Compound; Case; Functional; Average Sb–host bond length for Sb in the sixth atomic layer [Å]
clean InN(0001)-(2×2) with In adatoms; neutral Sb atom on N's site, periodic surface cell, 1.30 nm²; r²SCAN+rVV10; 2.76